Simulation summary

| compound | symmetry | theory | result |
|---|---|---|---|
| Nb₁₆CaSr₇O₃₂ | Cm, #8 | r²SCANh | calculated energy gap including spin-orbit interaction 1.88 eV; mass density 5.95 g/cm3; energy above the lowest-energy combination of other phases 3 meV atom⁻¹ |
| Zn15SnSi16As16P16 | C2 | HSEsol | calculated energy gap including spin-orbit interaction 0.48 eV; mass density 4.20 g/cm3; energy above the lowest-energy combination of other phases 37 meV atom⁻¹ |
| Zn16Be16Te31S | Imm2 | HSEsol | calculated energy gap including spin-orbit interaction 2.13 eV; mass density 5.48 g/cm3; energy above the lowest-energy combination of other phases 34 meV atom⁻¹ |
| Al₇Ga₂₄BiN₃₂ | P1, #1 | r²SCANh | calculated energy gap including spin-orbit interaction 2.01 eV; mass density 5.78 g/cm3; energy above the lowest-energy combination of other phases 64 meV atom⁻¹ |
| (NO2)8TaSb7F48 | Immm | DFT-HSE06 | calculated energy gap including spin-orbit interaction 5.75 eV |
| Al₈Mg₁₆Ag₇NaTe₃₂ | I4̄2m, #121 | HSEsol | calculated energy gap including spin-orbit interaction 2.43 eV; mass density 4.48 g/cm3; energy above the lowest-energy combination of other phases 8 meV atom⁻¹ |
| Zn32PoO16S15 | I-4 | r²SCANh | calculated energy gap including spin-orbit interaction 1.53 eV; mass density 5.11 g/cm3; energy above the lowest-energy combination of other phases 89 meV atom⁻¹ |
| K₁₆Na₁₆TiO₄₈Te₁₅ | P3, #143 | DFT-HSE06 | calculated energy gap including spin-orbit interaction 4.28 eV |
| SnZn₃Cd₁₂Se₁₆ | I4̄3m, #217 | DFT-HSE06 | calculated energy gap including spin-orbit interaction 1.13 eV |
| Fe₄HgMg₃P₁₆O₄₈ | P2, #3 | r²SCAN+U | calculated energy gap including spin-orbit interaction 2.82 eV |
| TiBe8Sn7As12P4 | P1 | r²SCANh | calculated energy gap including spin-orbit interaction 1.26 eV; mass density 4.81 g/cm3; energy above the lowest-energy combination of other phases 61 meV atom⁻¹ |
| Ca17MgGa18Se18S27 | P3m1 | DFT-HSE06 | calculated energy gap including spin-orbit interaction 1.87 eV |
| Ti₄SrBa₃O₁₂ | I4mm, #107 | r²SCANh | calculated energy gap including spin-orbit interaction 3.09 eV; mass density 5.81 g/cm3; energy above the lowest-energy combination of other phases 6 meV atom⁻¹ |
| V₁₆BiLu₁₅O₆₄ | I4̄m2, #119 | DFT-HSE06 | calculated energy gap including spin-orbit interaction 4.05 eV |
| Zn₄Cd₄Mg₈TeS₁₅ | Cm, #8 | r²SCANh | calculated energy gap including spin-orbit interaction 2.89 eV; mass density 3.42 g/cm3; energy above the lowest-energy combination of other phases 48 meV atom⁻¹ |
| Ga₃₅BSe₃₆ | P3m1, #156 | HSE06+D3 | calculated energy gap including spin-orbit interaction 1.71 eV; mass density 5.22 g/cm3; energy above the lowest-energy combination of other phases 15 meV atom⁻¹ |